crystal & space group & method & atomic volume [Å3/atom] \\
\hline
MgFe$_2$AlN$_4$ & I$\bar{4}$, no. 82 & r²SCAN & 11 \\